Simulation summary

[DFT-LDA] ScGe2SbS5 [P3m1]: ΔHf = -0.81 eV per atom
[PET-OMat-S (machine-learned potential)] Ag1 Al2 Co2 [R-3m]: ΔHf = -0.03 eV per atom
[PBE+D3(BJ)] Al5 In1 P6 [Cm] (remark: doubtful: it includes the strain energy of another functional's geometry): ΔHf = -0.52 eV per atom
[SCAN] La1 Lu2 O6 Y1 [Pm] (remark: doubtful: it includes the strain energy of another functional's geometry): ΔHf = -3.82 eV per atom
[DFT (PBE)] N4 Nb1 Sc3 [Pm-3m]: ΔHf = -1.84 eV per atom
[DFT (PBEsol)] Ga2 K1 Zn2 [P4/nmm] (remark: doubtful: it includes the strain energy of another functional's geometry): ΔHf = -0.01 eV per atom
[TPSS] Pb2 Te3 Zn1 [I4/mmm] (remark: doubtful: it includes the strain energy of another functional's geometry): ΔHf = -0.26 eV per atom
[DFT (PBEsol)] Sn1 Ti6 Zn1 [P-6m2]: ΔHf = -0.23 eV per atom
[DFT (PBEsol)] Ca1 O6 Sr2 W1 [Fm-3m]: ΔHf = -2.83 eV per atom
[r2SCAN meta-GGA] Lu1 Mn4 O8 Sc1 [C2/m] (remark: not the ground state; doubtful: it includes the strain energy of another functional's geometry): ΔHf = -2.64 eV per atom
[r2SCAN meta-GGA] Al3 Cu1 Pt1 Rh3 [P4mm] (remark: doubtful: it includes the strain energy of another functional's geometry): ΔHf = -0.92 eV per atom
[DFT (PBE)] ordered Ta0.75Nb0.25P [Pmm2]: ΔHf = -0.98 eV per atom